DFT results

initially bare cubic TaN(100), then modified (added O: 10.4 per nm²), recoil ejection of O from the surface, kick along the outward normal to the O atom, which has 2 O-Ta bonds to the surface and is outermost, 0.77 nm² cell at 0 K, one trajectory after a recoil of 9.677 eV by r2SCAN molecular dynamics => rise of the O (at 5.14 fs) 0.54 Å, rise of the O (at 11.28 fs) 1.06 Å, rise of the O (at 19.58 fs) 1.58 Å, rise of the O (at 30.57 fs) 2.08 Å, rise of the O (at 44.23 fs) 2.56 Å, rise of the O (at 60.1 fs) 3.02 Å